DFT results

With rev-vdW-DF2, we obtain for an In-on-Bi substitution in NiBiTe [No. 156] (1 in 9) an electronic DOS in a window of about ±0.4 eV centered on the Fermi energy of 0.531 states/eV per atom. With r2SCAN-L, we obtain for Na$_3$HgF$_6$ [No. 146] (remark: doubtful: the average over energy may be far from the value at the Fermi level itself, and can even change the other way) an electronic DOS in a window of about ±0.4 eV centered on the Fermi energy of 0.551 states/eV per atom. With HSE06, we obtain for the (100) surface of LaRhSn3 [I4mm] (9.5 Å film) (remark: doubtful: it includes the strain energy of another functional's geometry) a γ$_{surf}$ of 0.83 J/m^2. With LDA, we obtain for the (10-10) surface of CaCdPb [P-62m] (13.3 Å film) (remark: doubtful: it includes the strain energy of another functional's geometry) a γ$_{surf}$ of 0.99 J/m^2. With HSE06, we obtain for In8PAs3Sb4 [Pmm2] a theoretical gap between the highest occupied and lowest unoccupied levels of 0.146 eV. With MACE-MPA-0 (machine-learned potential), we obtain for Ca3MgIn4 [P4/mmm] a stiffness matrix element C44 of 25.34 GPa, a Poisson's ratio from the Hill-averaged bulk and shear moduli of 0.276, an aggregate compressional wave velocity V$_P$ of 3.458 km/s, a S-wave velocity of the polycrystalline material of 1.922 km/s and a Debye characteristic temperature from elastic data of 210.8 K. Calculations on BaCaAl$_4$O$_8$ [No. 6] with r²SCAN yield a median energy of optical excitations of 12.36 eV and an energy relative to the composition-weighted average of CaAl$_2$O$_4$ and BaAl$_2$O$_4$ in their P21/m forms of 38.83 meV/atom. With r²SCAN, we obtain for Ru$_2$NiGa$_3$ [No. 123] an electronic DOS in a window of about ±0.4 eV centered on the Fermi energy of 0.552 states/eV per atom. With HISS, we obtain for orthorhombic Ta2NbWRu2(100) [Cmmm] (6.7 Å thick) an electronic DOS in a window of about ±0.2 eV centered on the Fermi energy of 0.549 states/eV per atom. With HSE06, we obtain for Au substituting for Pt in Pt2Si3 [P63/mmc] (1 in 16) (remark: doubtful: it includes the strain energy of another functional's geometry) a substitutional energy of 2.16 eV. Calculations on SrCu$_2$B$_2$O$_6$ [No. 140] with PBEsol+DMFT (remark: not the ground state) yield a max. long-lived d moment (PM state) of 0.835 μ_B and a largest instantaneous d-shell magnetic moment of 0.931 μ_B. With PBEsol, we obtain for PdPt$_3$Se$_8$ [No. 148] an average volume per atom of 19.3 Å3/atom.